| compound | symmetry | case | theory | result |
|---|---|---|---|---|
| Heusler TiCu2In | Fm-3m | neutral Cu-on-Ti antisite, 32-atom cell | PBEsol+DMFT | largest lasting magnetic moment of any d shell in the paramagnetic regime 0.235 Bohr magnetons; maximum short-time (τ = 0) d-shell moment 1.702 Bohr magnetons |
| Br3InSn | R3c | (11-20) facet, 8.0-Å-thick slab | HSE06 | calculated E_g 2.97 eV |
| AgAuNi2Sn4 | C2/m | (010) facet, 8.2-Å-thick slab | LDA | density of states within about 0.2 eV of the Fermi energy 0.672 states/eV per atom |
| Ge6TaTi2 | C222 | (001) facet, 20.2-Å-thick slab | HISS | calculated E_g 0.00 eV |